## ordered LaW2Si1.5Ge0.5C [I4mm]
PBEsol results
formation energy: -0.44 eV per atom

## wurtzite boron monophosphide [P6_3mc]
PBEsol results
formation energy: -0.43 eV per atom
experiment: BP (cubic, F-43m): formation enthalpy -27.6 kcal/mol (298 K)

## TiSi4C5 [P3m1]
r2SCAN results
formation energy: -0.29 eV per atom

## LaW2Si2C [P4/mmm]
r2SCAN results
formation energy: -0.44 eV per atom

## In3Ga2B2Bi7 [R3m]
r2SCAN+SOC results
formation energy: 0.36 eV per atom

## sodium hexafluoroplatinate(IV) (Na2PtF6) [Fm-3m]
rev-vdW-DF2 results
remark: doubtful: it includes the strain energy of another functional's geometry
formation energy: -2.09 eV per atom

## Hf2FePd9 [P-3m1]
HSE06 results
remark: not the ground state
formation energy: -0.83 eV per atom

## VAsP [C2/m]
r2SCAN results
formation energy: -0.51 eV per atom

## SiC [P42/mnm]
PBEsol results
formation energy: -0.19 eV per atom
experiment: SiC (β, F-43m): formation enthalpy -65.27 kJ/mol (298.15 K)

## Mo2NiRh [Pmm2]
HSE06 results
remark: doubtful: it includes the strain energy of another functional's geometry
formation energy: -0.04 eV per atom

## BiSb3Se4Te2 [R3m]
LDA results
remark: doubtful: it includes the strain energy of another functional's geometry
formation energy: -0.19 eV per atom

## YScCuAg [F-43m]
PET-OMat-S (machine-learned potential) results
formation energy: -0.25 eV per atom

## TaMoPd10 [C2/m]
HSE06 results
formation energy: -0.32 eV per atom

## TaAu3 [P6_3/mmc]
LAK results
formation energy: 0.19 eV per atom

## Ga3B2As4Sb [R3m]
HSE06 results
remark: doubtful: it includes the strain energy of another functional's geometry
formation energy: 0.00 eV per atom

## InGaS3 [Cmc2_1]
BEEF-vdW results
formation energy: -0.68 eV per atom

## V3Pd2 [I4/mmm]
BEEF-vdW results
formation energy: -0.20 eV per atom

## GaBiCl6 [P312]
r2SCAN+D3(BJ) results
formation energy: -1.25 eV per atom

## ZrSn2S2Se4 [C2/m]
rVV10 results
formation energy: -0.66 eV per atom

## Sc3In3SnGe2Al3 [P-1]
PBEsol results
formation energy: -0.37 eV per atom

## LiRb2TeF [P4/mmm]
PBEsol+D3(BJ) results
formation energy: -1.57 eV per atom

## PdTe5 [P2/m]
PBEsol results
formation energy: -0.17 eV per atom

## ordered Hf2In0.5Ga0.5 [C2/m]
LDA results
remark: doubtful: it includes the strain energy of another functional's geometry
formation energy: -0.27 eV per atom

## TaIrZn [Imm2]
r2SCAN+rVV10 results
remark: doubtful: it includes the strain energy of another functional's geometry
formation energy: -0.38 eV per atom

## NbPd2 [Immm]
rev-vdW-DF2 results
formation energy: -0.43 eV per atom

## TiAuAg2 [I4/mmm]
LDA results
remark: doubtful: it includes the strain energy of another functional's geometry
formation energy: -0.10 eV per atom

## CuGa3Sb2Te2 [P-4m2]
WC results
remark: doubtful: it includes the strain energy of another functional's geometry
formation energy: -0.13 eV per atom

## NaLi3HfS4 [P-43m]
AM05 results
formation energy: -1.29 eV per atom

## HfPbS3Te [P3m1]
HSE06 results
remark: doubtful: it includes the strain energy of another functional's geometry
formation energy: -0.80 eV per atom

## Ta2ZrC3 [Immm]
SG4 results
formation energy: -0.79 eV per atom

## Cd5SSe4 [R3m]
PBEsol results
formation energy: -0.58 eV per atom

## ordered ScTe1.75Se0.25 [Cm]
r2SCAN results
formation energy: -1.17 eV per atom